Computed values

## grain-boundary diffusion of F along the (10-12)[1-210] symmetric tilt boundary of hcp Ru
r2SCAN results
remark: this method missed its lab check
migration energy of the substitutional fluorine–ruthenium vacancy complex along [1-210]: 2.21 eV
migration energy of the substitutional fluorine–ruthenium vacancy complex along [10-1-1]: 2.86 eV
E$_{m}$ of interstitial F along [1-210]: 0.61 eV
E$_{m}$ of interstitial F along [10-1-1]: 2.65 eV

## reaction Cu(hfac)(vtms)* → Cu(vtms)* + hfac* on Al-terminated θ-CuAl2(001) precovered with 13.7 H per nm², 1.83 nm² cell, hfac: hexafluoroacetylacetonate, vtms: vinyltrimethylsilane, SiC5H12
r²SCAN+rVV10//rev-vdW-DF2 results
remark: the same calculation in rev-vdW-DF2 missed its lab check on clean surfaces' barriers; the surface itself rearranges; the layer rearranges into a higher form than its reference, and a lower one may exist; it may split as it lands; may include a further rebuilding of the surface
intrinsic activation energy of the surface step, from the adsorbed reactant: 0.09 eV

## ScAl (space group Pm-3m), Ru migration by the vacancy mechanism, starting from Ru on Sc's site and a vacancy of Sc, whose lowest pair has Ru moved to Al's site
PBEsol on r²SCAN geometries results
remark: the same calculation in r2SCAN missed its lab check; the whole cell distorts, so it may depend on the cell's size; may not be converged with the cell's size; an upper bound
Q at fixed vacancy concentration: 1.34 eV

## baddeleyite-type HfO$_{2}$, Ba at the Hf position complexed with S at the O position, charge +1, spin 1/2, on the O site with 3 Hf at a mean 2.08 Å, about C1 symmetry, nucleus: O with 3 Hf at 2.04 to 2.13 Å, 2.46 Å from the atom with the most spin
HSE06 results
remark: this charge is never the stable one
¹⁷O hyperfine coupling (A$_{xx}$ + A$_{yy}$ + A$_{zz}$)/3: -29.9 MHz
¹⁷O anisotropic hfi parameter (A∥ − a)/2: -15.6 MHz
quadrupolar coupling constant χ of oxygen-17: 1.22 MHz
asymmetry parameter η: 0.57
Voronoi spin population of the atom: 0.095 electrons
N$_{s}$↑ − N$_{s}$↓ in the atom's PAW sphere: 0.004 electrons

## clean Mo(110), ordered monolayer of the carboxylic acid C7H5F9O2 (R-COOH → RCOO* + ½ H2, R = 1H,1H,2H,2H-perfluorohexyl), 3.58 molecules per nm², 1 per cell
BEEF-vdW on rev-vdW-DF2 geometries results
remark: not checked against measurements
work function Φ of the uncoated substrate: 4.79 eV

## gaseous SnEtCl, name: chloro(ethyl)tin
binary-encounter-Bethe (BEB) theory on G0W0 levels//ωB97X-D3(BJ) results
remark: not checked against measurements
electron collisional ionisation rate coefficient in a Maxwellian plasma with kT_e = 2 eV: 6e-16 m³/s
electron collisional ionisation rate coefficient in a Maxwellian plasma with kT_e = 3 eV: 4.2e-15 m³/s
electron collisional ionisation rate coefficient in a Maxwellian plasma with kT_e = 5 eV: 2.5e-14 m³/s
electron collisional ionisation rate coefficient in a Maxwellian plasma with kT_e = 10 eV: 1.1e-13 m³/s

## saturated AlN(10-10) with one Al–NH$_{2}$ bond per topmost Al and one N–H bond per topmost N, band of the antisymmetric Al-N stretch of NH bonded to three Al (one mode per cell) at the reacting site before the step N-H* + MoO2Cl2 → N-MoO2Cl* + HCl, 0.9 nm² cell
r²SCAN+rVV10 results
remark: less sure, as it couples to atoms that were held
relative contribution of the named vibration to the band: 77 %

## hexagonal GaN, F at the N position complexed with Mn at the Ga position, in its lowest form at each charge
HSE06 results
remark: not checked against measurements
double donor level (2+/+) above E$_{v}$: 0.72 eV
pressure dependence of the (+2/+1) level above E$_{V}$, d(E$_{T}$ − E$_{V}$)/dP: 7 meV/GPa
pressure coefficient of E$_{C}$ − ε(+2/+1): 31 meV/GPa

## gas-phase dissociation TiCl3(dmp)⁻ → TiCl3⁻ + dmp, dmp: 3-dimethylaminopropyl
ωB97M-V//ωB97X-D3(BJ) results
remark: not checked against measurements
0 K dissociation energy: 2.69 eV

## cubic O$_{3}$Y$_{2}$, Zr at the Y position complexed with a vacancy on the O sublattice, charge -1, on the Y site with 6 O at 2.25 to 2.33 Å, atom: Y with 5 O at 2.23 to 2.34 Å, 2.3 Å from the defect
r2SCAN results
remark: the ground state's spin is unsure; the vacancy's electrons may be shared out unevenly
Y Bader charge q (ground state): 1.63 e
change in Y Bader charge relative to the perfect crystal: -0.57 e

## elementary step Rh(acac)(CO)$_{2}$* → Rh(acac)(CO)* + CO* on a Rh(100) slab, acac: acetylacetonate
rev-vdW-DF2 results
length of the breaking Rh-C bond in the transition state: 2.75 Å
TS imaginary mode frequency with a frozen slab (absolute value): 76 cm^-1
net Bader charge on the adsorbate in the activated complex: -0.80 e
ΔE$_{ZPE}$‡ for the forward reaction: -0.01 eV

## hexagonal La2O3 (space group P-3m1), Hf on La's site next to interstitial O, charge 0, spin 1/2, about Cs symmetry, nucleus: O with 1 Hf at 2.02 Å, 1 O at 2.13 Å and 2 La at 2.47 Å, part of the defect, 2.13 Å from the atom with the most spin
PBEsol on HSE06 geometries results
remark: this charge is never the stable one
¹⁷O hyperfine coupling (A$_{xx}$ + A$_{yy}$ + A$_{zz}$)/3: -53.0 MHz
¹⁷O anisotropic hfi parameter (A∥ − a)/2: -65.8 MHz
quadrupolar coupling constant χ of oxygen-17: -7.25 MHz
Voronoi spin population of the atom: 0.432 electrons

## the reaction PH3* → PH2* + H* on Si-terminated hexagonal MoSi2(10-11)
optB88-vdW//rev-vdW-DF2 results
remark: the same calculation in rev-vdW-DF2 missed its lab check
intrinsic activation energy of the surface step, from the adsorbed reactant: 0.50 eV
transition-state energy relative to the gas-phase reactant: -0.45 eV

## hydroxylated bixbyite In2O3(111), with 3.4 bridging OH per nm², reaction O-InMe(dmp)* + H2O → O-In(OH)(dmp)* + CH4 (co-reactant's ligand exchange; following O-H* + InMe2(dmp) → O-InMe(dmp)* + CH4; the grafted In is bonded to one O and one OH of the surface; dmp = 3-dimethylaminopropyl), 1.78 nm² cell
r²SCAN+rVV10 results
remark: not checked against measurements
reactant adsorption energy (negative if bound): -1.16 eV
energy of the separated products relative to the separated reactants: -0.78 eV
E(separated products, best site found) − E(separated reactants): -0.98 eV
ΔE$_{rxn}$ from the separated reactants to the adsorbed products, prior to desorption: -1.02 eV
E$_{des}$ (product): 0.24 eV

## Al2O3 on As-terminated In0.5Ga0.5As(001), O atom (bonded to 3 Al at 1.72 to 1.93 Å; 4.1 Å from the defect's centre; 3.3 Å into the amorphous Al2O3 from the interface) at an O vacancy (charge 0; 2.8 Å into the amorphous Al2O3 from the interface) in a stack
PBEsol ΔSCF on HSE06 geometries results
remark: atoms' shifts narrowly missed their lab check; one small model of the interface; the alloy is an ordered stand-in
O 1s core-level shift (CLS) referenced to the same atom in the defect-free cell: -0.25 eV
initial-state O 1s binding energy shift relative to the same atom in the defect-free structure: -0.45 eV
final-state relaxation contribution to the O 1s BE shift vs. the same atom with no defect: 0.20 eV

## inverse spinel O$_{4}$SnZn$_{2}$ (space group P4$_{1}$22), Ce at the Sn position
r2SCAN results
Bader charge on Ce for defect charge state q = 0: 2.33 e

## gas-phase abstraction Rh(EtCp)(cod) + OH → Rh(cyclo[C(CH2CH2)CHCHCHCH])(cod) + H2O, cod: 1,5-cyclooctadiene
PBE0-D3(BJ)//ωB97X-D3(BJ) results
remark: the same calculation in ωB97M-V missed its lab check on activation energies
enthalpy of activation at 298 K (doublet pathway, from separated reactants): -12.1 kJ mol⁻¹

## amorphous In-Ga-Zn oxide (In:Ga:Zn = 4:2:3), O atom (bonded to 4 In; 2.61 Å from the defect) at an O vacancy holding one H (charge -1; as H on metal; the missing O was bonded to 2 In and 1 Ga; nearest metals In at 1.8 Å, In at 1.8 Å, Ga at 2.1 Å, In at 3.1 Å and Ga at 3.2 Å)
HSE06 on r²SCAN geometries results
remark: such values missed their lab check; a learned potential made the glass; it may ionize in a larger cell; metals trap two of the electrons, and in HSE06 such forms are almost never as stable as charge +1
¹⁷O NMR quadrupolar coupling parameter C_Q: 1.99 MHz

## zinc-blende GaP (space group F-43m), O on P's site next to Zn on Ga's site, charge -1, spin 1/2, about Cs symmetry, nucleus: P with 4 Ga at 2.35 to 2.38 Å, 2.38 Å from the atom with the most spin, mean of 2 alike
HSE06 results
remark: this charge is never the stable one; the isotropic part lacks core polarization
³¹P HFC A$_{xx}$ (principal value of smallest magnitude): 97.4 MHz
³¹P A-tensor principal component of second-largest magnitude: 102 MHz
³¹P HFC A$_{zz}$ (principal value of largest magnitude): 143 MHz

## a-InGaZnO$_{4}$ cooled at a rate of 3 × 10¹² K/s, nearest metal to an H on metal at an O vacancy holding two H (charge 0)
HSE06 ΔSCF on r²SCAN geometries results
remark: not checked against measurements; a learned potential made the glass; some sites include a lasting rearrangement of the glass
E$_{b}$(In 3d, highest of 7 In sites) − E$_{b}$(In 3d, defect-free film mean): 0.51 eV
1σ width of the In 3d core-level shift (CLS) distribution for the 7 sites where that species is In: 0.32 eV

## monoclinic ZrO2 (space group P21/c), F on O's site next to Sr on Zr's site, charge -1, on the O site with 3 Zr at 2.05 to 2.16 Å, atom: Sr with 6 O at 2.28 to 2.45 Å and 1 F at 2.31 Å, part of the defect
PBEsol ΔSCF on r²SCAN geometries results
remark: such values missed their lab check, which had only other elements
Sr 3d XPS chemical shift vs. Sr on the Zr site (q = -2): 0.44 eV

## beta-Ga2O3 (space group C2/m), N on O's site next to a vacancy of O, on the O site with 4 Ga neighbours at a mean 2.01 Å and the O site with 4 Ga neighbours at a mean 2.01 Å, net spin 1 μB at charge +2 and 0 μB at charge +1, in a metastable form at charge +2
DD-r²SCAN results
remark: such values missed their lab check
emission FWHM at 0 K for electron capture in charge state +2: 0.57 eV

## aqueous reaction of H$_{2}$PO$_{4}$⁻ with the borosilicate glass model cluster Si(OH)$_{3}$-OB(OH)$_{3}$⁻ to break the Si-O bond, 3 further explicit waters, etchant at 1 mol/L, an alternative to the lowest path found, associative path
PBE0-D3(BJ)/SMD//B3LYP-D4 results
remark: this method missed its lab check; continuum solvation is poor at so high a charge
free energy of activation ΔG$_{act}$ (25 °C, max. rise from reactants or any prior minimum): 62.0 kJ mol⁻¹

## 6-atom Sn cluster on a free-standing MoS$_{2}$ monolayer with 1/16 of the top-layer S atoms removed, lowest form found, unreacted with the surface
HSE06+D3(BJ)//r²SCAN+rVV10 results
remark: the same calculation in r2SCAN+rVV10 missed its lab check
binding energy per atom relative to free atoms (positive = bound): 3.28 eV

## t-ZrO$_{2}$ (101) slab in vacuum (P42/nmc, 6 cation layers), indexed on a 3.6 × 3.6 × 5.2 Å cell, 1×2 cell, bare, doped with 1 Si for Zr per 91 Å² cell, dopants in the second cation layer
LDA on r²SCAN+rVV10 geometries results
remark: the same calculation in r2SCAN+rVV10 missed its lab check
segregation energy relative to the film center (negative = favorable): -0.140 eV per Si

## zinc-blende AlAs (space group F-43m), O at the As position complexed with a vacancy on the Al sublattice, charge -2, atom: Al with 1 O at 1.91 Å and 3 As at 2.48 to 2.52 Å, 1.9 Å from the defect
r2SCAN results
Al Bader charge q (ground state): 2.09 e
change in Al Bader charge relative to the perfect crystal: 0.10 e

## amorphous Ga-Zn oxide (Ga:Zn = 5:1), O atom (neighbours Ga at 1.80 Å (which has 4 O), Ga at 1.85 Å (5 O), Ga at 1.88 Å (5 O)), defect-free, quenched sample 4, 1 eV broadening, energy scale calibrated to ZnO's measured peak
r²SCAN with a full core hole results
remark: such values missed their lab check; a learned potential made the glass
onset energy of the oxygen K-edge NEXAFS spectrum at the 0.25 Mb level: 532.98 eV
center of gravity of the O K-edge absorption from 528 to 548 eV: 539.57 eV
O K-edge XAS peak position (1st of 3 peaks): 534.7 eV
O K-edge photoabsorption peak location (no. 2 of 3): 538.2 eV
O K-edge absorption peak energy (3rd of 3 peaks): 540.9 eV

## aqueous conversion of [Ta(C2O4)2(OH)2(H2O)]⁻ (pentagonal bipyramidal, singlet, ligand bound by 4 carboxyl O) to [Ta(C2O4)2(OH)2]⁻ (octahedral, singlet, ligand bound by 4 carboxyl O), balanced by liquid water; ligand, in any protonation state: oxalate
PBE0-D3(BJ)/SMD//B3LYP-D4 with no outer waters results
remark: not checked against measurements
standard free energy change ΔG° at 25 °C: -18.6 kJ mol⁻¹

## zinc-blende AsGa, Ga-on-As antisite defect complexed with S at the As position, charge 0, Cs symmetry, atom: the defect's S, with 4 Ga as neighbours
r2SCAN results
remark: a nearby empty level may soften the modes too much
largest wavenumber from the one-atom partial Hessian (rest of the lattice frozen): 254 cm^-1
Einstein-oscillator wavenumber ν̃_E for one atom vibrating along its second-stiffest axis in an otherwise rigid lattice: 238 cm^-1
Einstein-oscillator wavenumber ν̃_E for one atom vibrating along its axis of smallest force constant in an otherwise rigid lattice: 221 cm^-1
Einstein frequency along the stiffest axis (all other atoms fixed, 64-site supercell, single k-point): 252 cm^-1

## pristine RuAl(110), ordered monolayer of the carboxylic acid C7HF5O2 (R-COOH → RCOO* + ½ H2, R = pentafluorophenyl), 3.19 molecules per nm², 2 per cell
BEEF-vdW on rev-vdW-DF2 geometries results
remark: this kind of calculation missed its lab check; r2SCAN+rVV10's magnetism here may be an artefact; such changes were mostly too negative
work-function modification Δϕ due to the coating: 0.39 eV

## amorphous In-Ga-O with In:Ga = 2:1, O atom (bonded to 3 In and 1 Ga; 3.31 Å from the defect) at interstitial H (charge -1; as H on metal; nearest metals Ga at 1.7 Å, In at 1.9 Å, In at 2.9 Å, In at 3.2 Å and Ga at 3.6 Å)
r2SCAN results
remark: not checked against measurements; a learned potential made the glass; usually not the lowest form at this charge; without the cell's charged background, about 0.2 eV higher per unit of positive charge; with the core hole its sign may differ
initial-state chemical shift of the O 1s binding energy from its mean in the defect-free film: 0.06 eV
defect-induced initial-state shift in the O 1s binding energy of the same atom: 0.02 eV

## TS-1 of the aqueous oxidation of the Ge–Si bond of GeH(OH)$_{2}$–SiH$_{3}$ (cluster representing SiGe) by H$_{2}$SO$_{5}$, 3 further explicit waters, etchant at 1 mol/L, its parts already together, multistep oxidation; at this point: Si-O forms and 2 H transfers
ωB97M-V/SMD//B3LYP-D4 results
Ge-Si Wiberg bond order (bond to the leaving group): 0.86
IAO charge on the central Ge atom: 0.94 e
partial charge on the leaving silicon from intrinsic atomic orbital analysis: 0.59 e